Calculated properties

compound, space group, theory, result
cubic Ca₄S₃, "Pm-3m, no. 221", rev-vdW-DF2, calculated band-gap energy 0.00 eV
trigonal MnCo₃Ge₂, "P-3m1, no. 164", r2SCAN, rigidity modulus 87 GPa; Young's modulus E 228 GPa